DFT results

crystal	system	method	remark	result
hydroxylated monoclinic HfO2(001), with 7.6 bridging OH per nm²	Cl atom (in Cl4Ta; bonded to Ta; accepting an H bond from O) of the adsorbed product of the step O-H* + TaCl5 → O-TaCl4* + HCl, coverage 0.95 per nm²	r2SCAN ΔSCF on r2SCAN+rVV10 geometries	not checked against measurements; the product may have lower forms	Cl 2p3/2 binding energy shift relative to the average over inequivalent Cl atoms bonded to Ta in gas-phase TaCl5 -2.76 eV; initial-state part of the Cl 2p3/2 shift (relative to Cl bonded to Ta in gaseous TaCl5, the mean over its unlike such atoms) -1.81 eV; final-state (screening) part of the Cl 2p3/2 shift (relative to Cl bonded to Ta in gaseous TaCl5, the mean over its unlike such atoms) -0.95 eV
hydroxyl-covered monoclinic ZrO2(001) with a bridging OH density of 7.5 × 10¹⁴ cm⁻²	Cl atom (in ClMoO2; bonded to Mo; accepting an H bond from O) of the adsorbed product of the step O-H* + MoO2Cl2 → O-MoO2Cl* + HCl, at a coverage of 0.93/nm²	PBEsol ΔSCF on r2SCAN+rVV10 geometries	not checked against measurements; the product may have lower forms	ΔE_B(Cl 2p3/2) relative to Mo-bonded Cl in MoO2Cl2 gas -3.04 eV
pristine (0001) facet of α-phase Al2O3	Cl atom (bonded to Ta; Cl-Ta 2.44 Å) of intact adsorbed TaCl5, at a coverage of 0.73/nm²	PBEsol ΔSCF on r2SCAN+rVV10 geometries	not checked against measurements	Cl 2p3/2 CLS (ref. Cl bonded to Ta in TaCl5 gas, heavy-neighbour distance 2.27 Å) -3.29 eV
bare Mo(110)	Cl atom (in Cl3Si; bonded to Si) of the adsorbed product of the step SiCl4 → SiCl3* + Cl*, coverage 0.89 per nm²	r2SCAN ΔSCF on r2SCAN+rVV10 geometries	not checked against measurements; the product may have lower forms; a charge-transfer final state, so the main line may lie higher	chemical shift of the chlorine 2p3/2 binding energy relative to chlorine bonded to silicon in SiCl4 vapour, corrected by adding the work function of the adsorbate-free surface -2.78 eV; electronic relaxation part of the work-function-corrected chlorine 2p3/2 XPS shift vs. Cl attached to Si in SiCl4 vapour (Φ of the adsorbate-free surface added) -2.39 eV
(2×2)-O/Ru(0001) (0.25 ML, hcp hollow)	Cl atom (in Cl2Si; bonded to Si, and to Ru of the surface) of reacted SiHCl3 (split into Cl2Si (on O and Ru), H (on Ru) and Cl (on Ru)), at a coverage of 0.99/nm²	RPBE ΔSCF on r2SCAN+rVV10 geometries	not checked against measurements; other products may be lower	chemical shift of the chlorine 2p3/2 binding energy relative to chlorine bonded to silicon in SiHCl3 vapour, corrected by adding the work function of the adsorbate-free surface -2.63 eV
bare RuAl(110)	Cl atom (bonded to Al and 2 Ru of the surface) of reacted HCl (split into Cl (on Al and Ru) and H (on Ru)), coverage 1.00 per nm²	r2SCAN ΔSCF on r2SCAN+rVV10 geometries	not checked against measurements; other products may be lower	chemical shift of the chlorine 2p3/2 binding energy relative to chlorine bonded to hydrogen in HCl vapour, corrected by adding the work function of the adsorbate-free surface -3.85 eV; initial-state contribution to the Cl 2p3/2 core-level shift relative to Cl bonded to H in gas-phase HCl, with the work function of the adsorbate-free surface added 0.53 eV; electronic relaxation part of the work-function-corrected chlorine 2p3/2 XPS shift vs. Cl attached to H in HCl vapour (Φ of the adsorbate-free surface added) -4.38 eV
clean NiAl(110) slab	Cl atom (in Cl3Ge; bonded to Ge, and to Al of the surface; one of 2 alike) of reacted GeCl4 (split into Cl3Ge (on Al and Ni) and Cl (on Al and Ni)), at a coverage of 1.08/nm²	RPBE ΔSCF on r2SCAN+rVV10 geometries	not checked against measurements; other products may be lower	chemical shift of the chlorine 2p3/2 binding energy relative to chlorine bonded to germanium in GeCl4 vapour, corrected by adding the work function of the adsorbate-free surface -3.09 eV
clean amorphous InGaZnO4 surface	Cl atom (in ClH2Si; bonded to Si, and to Zn of the surface) of reacted SiH2Cl2 (split into ClH2Si (on O and Zn) and Cl (on Ga)), at a coverage of 0.86/nm²	HSE06 ΔSCF on r2SCAN+rVV10 geometries	not checked against measurements; one small patch, and a learned potential made the glass; other products may be lower	ΔE_B(Cl 2p3/2) relative to Si-bonded Cl in SiH2Cl2 gas -0.24 eV
hydroxylated bixbyite In2O3(111) substrate with 3.4 × 10¹⁴ bridging OH groups/cm²	Cl atom (in Cl3Hf; bonded to Hf; one of 3 alike) of the adsorbed product of the step O-H* + HfCl4 → O-HfCl3* + HCl, at a coverage of 0.56/nm²	HSE06 ΔSCF on r2SCAN+rVV10 geometries	not checked against measurements; the product may have lower forms	ΔE_B(Cl 2p3/2) relative to Hf-bonded Cl in HfCl4 gas -3.03 eV
Si3N4(0001) (β phase, NH2: 6.0 nm⁻², NH: 6.0 nm⁻²)	Cl atom (in ClH4HfN2; bonded to Hf; accepting an H bond from N) of the adsorbed product of the step N-HfCl2(NH2)* + NH3 → N-HfCl(NH2)2* + HCl (earlier: HfCl4 binds at N-H and loses Cl as HCl, then NH3 replaces the grafted group's Cl with NH2, releasing HCl), at a coverage of 0.67/nm²	PBEsol ΔSCF on r2SCAN+rVV10 geometries	not checked against measurements; the product may have lower forms	ΔE_B(Cl 2p3/2) relative to Hf-bonded Cl in HfCl4 gas -4.39 eV
α-cristobalite SiO2(101) slab terminated by 2.4 Me3SiO and 2.4 OH groups per nm² of surface	Cl atom (bonded to Zr; accepting an H bond from O; one of 4 alike) of intact adsorbed ZrCl4, at a coverage of 0.61/nm²	r2SCAN ΔSCF on r2SCAN+rVV10 geometries	not checked against measurements; one of several forms of this termination	ΔE_B(Cl 2p3/2) relative to Zr-bonded Cl in ZrCl4 gas -1.96 eV; initial-state part of BE(Cl 2p3/2) − BE(2p3/2 of Zr-bonded Cl in ZrCl4 gas) -1.05 eV; Cl 2p3/2 BE shift due to final-state effects, referenced to Cl bound to Zr in ZrCl4 vapor -0.91 eV
H-terminated Si(100)-(2×1) (one H per dimer atom)	Cl atom (bonded to Nb; Cl-Nb 2.33 Å; one of 4 alike) of intact adsorbed NbCl5, at a coverage of 0.85/nm²	PBEsol ΔSCF on r2SCAN+rVV10 geometries	not checked against measurements; less sure, as electrons probably drifted into a level that the hole pulls down	Cl 2p3/2 CLS (ref. Cl bonded to Nb in NbCl5 gas, heavy-neighbour distance 2.27 Å) -2.42 eV
clean Ir(111)	Cl atom (bonded to 3 Ir of the surface) of reacted WCl6 (split into Cl5W (on Ir) and Cl (on Ir)), at a coverage of 0.98/nm²	r2SCAN ΔSCF on r2SCAN+rVV10 geometries	not checked against measurements; other products may be lower	chemical shift of the chlorine 2p3/2 binding energy relative to chlorine bonded to tungsten in WCl6 vapour, corrected by adding the work function of the adsorbate-free surface -1.49 eV; initial-state contribution to the Cl 2p3/2 core-level shift relative to Cl bonded to W in gas-phase WCl6, with the work function of the adsorbate-free surface added 1.18 eV; electronic relaxation part of the work-function-corrected chlorine 2p3/2 XPS shift vs. Cl attached to W in WCl6 vapour (Φ of the adsorbate-free surface added) -2.67 eV
bare W(110)	Cl atom (in Cl2Ti; bonded to Ti, and to W of the surface; one of 2 alike) of reacted TiCl4 (split into Cl2Ti (on W) and 2 × Cl (on W)), coverage 0.88 per nm²	PBEsol ΔSCF on r2SCAN+rVV10 geometries	not checked against measurements; other products may be lower	chemical shift of the chlorine 2p3/2 binding energy relative to chlorine bonded to titanium in TiCl4 vapour, corrected by adding the work function of the adsorbate-free surface -2.09 eV
clean TiN(100) slab	Cl atom (bonded to Ti of the surface) of the adsorbed product of the step MoCl5 → MoCl4* + Cl*, at a coverage of 0.86/nm²	PBEsol ΔSCF on r2SCAN+rVV10 geometries	not checked against measurements; the product may have lower forms	chemical shift of the chlorine 2p3/2 binding energy relative to chlorine bonded to hydrogen in HCl vapour, corrected by adding the work function of the adsorbate-free surface -6.65 eV
clean NiSi(010) (Pnma setting, b the shortest axis)	Cl atom (bonded to Si, and to Ni of the surface; one of 2 alike) of intact adsorbed SiMeCl3, at a coverage of 0.89/nm²	RPBE ΔSCF on r2SCAN+rVV10 geometries	not checked against measurements; the thin slab distorts; the surface is metastable, as it has a lower form; at best metastable, as a reacted form is lower	core-level Cl 2p3/2 binding-energy shift (relative to Cl bonded to Si in gaseous SiMeCl3, after adding the adsorbate-free surface's work function) -3.19 eV
hydroxylated anatase TiO2(001) surface (4.7 terminal OH/nm²)	Cl atom (in Cl3Ti; bonded to Ti, and to Ti of the surface) of the adsorbed product of the step O-H* + TiCl4 → O-TiCl3* + HCl, at a coverage of 0.78/nm²	PBEsol ΔSCF on r2SCAN+rVV10 geometries	not checked against measurements; the real surface's full reconstruction is left out; the product may have lower forms	ΔE_B(Cl 2p3/2) relative to Ti-bonded Cl in TiCl4 gas -1.87 eV
clean Si-Co-Si trilayer-terminated CoSi2(111)	Cl atom (in BCl2; bonded to B, and to Si of the surface) of reacted BCl3 (split into BCl2 (on Co and Si) and Cl (on Co and Si)), at a coverage of 0.91/nm²	RPBE ΔSCF on r2SCAN+rVV10 geometries	not checked against measurements; other products may be lower	chemical shift of the chlorine 2p3/2 binding energy relative to chlorine bonded to boron in BCl3 vapour, corrected by adding the work function of the adsorbate-free surface -2.48 eV
AlN (10-10) face with all top aluminum sites singly occupied by NH2 and all top nitrogen sites singly occupied by hydrogen	Cl atom (bonded to Hf; one of 4 alike) of intact adsorbed HfCl4, at a coverage of 1.08/nm²	PBEsol ΔSCF on r2SCAN+rVV10 geometries	not checked against measurements	ΔE_B(Cl 2p3/2) relative to Hf-bonded Cl in HfCl4 gas -3.64 eV
Ge(100)-(2×1), with one OH and one H on each dimer, and every OH on the same side of the row	Cl atom (in ClMoO2; bonded to Mo) of the adsorbed product of the step O-H* + MoO2Cl2 → O-MoO2Cl* + HCl, coverage 0.78 per nm²	PBEsol ΔSCF on r2SCAN+rVV10 geometries	not checked against measurements; the product may have lower forms; less sure, as electrons probably drifted into a level that the hole pulls down	ΔE_B(Cl 2p3/2) relative to Mo-bonded Cl in MoO2Cl2 gas -2.80 eV
clean Rh(111)	Cl atom (bonded to Si, and to Rh of the surface) of intact adsorbed SiMe3Cl, at a coverage of 1.01/nm²	RPBE ΔSCF on r2SCAN+rVV10 geometries	not checked against measurements; at best metastable, as a reacted form is lower	core-level Cl 2p3/2 binding-energy shift (relative to Cl bonded to Si in gaseous SiMe3Cl, after adding the adsorbate-free surface's work function) -0.71 eV